wurtzite GaN in P6_3mc, no. 186, Mn incorporated on the Ga sublattice adjacent to a vacant N site, charge +2, spin 3/2, about Cs symmetry, nucleus: Ga with 4 N at 1.93 to 1.99 Å, 3.17 Å from the atom with the most spin, mean of 2 alike; r2SCAN on HSE06 geometries (remark: may be spin-contaminated; the isotropic part lacks core polarization; in a test radical the isotropic part was over 25% off the all-electron value); ⁶⁹Ga isotropic hyperfine coupling: 25.3 MHz; dipolar hyperfine coupling T(⁶⁹Ga) (A∥ = A_iso + 2T): 1.64 MHz
beta-Ga2O3 in C2/m, Li on Ga's site, charge -1, spin 1/2, on the Ga site with 4 O at a mean 1.84 Å, about Cs symmetry, nucleus: Ga with 4 O at 1.78 to 1.88 Å, 3.48 Å from the atom with the most spin, mean of 2 alike; hybrid DFT (HSE06) (remark: the isotropic part lacks core polarization); ⁶⁹Ga isotropic hyperfine coupling: -3.04 MHz; dipolar hyperfine coupling T(⁶⁹Ga) (A∥ = A_iso + 2T): 0.38 MHz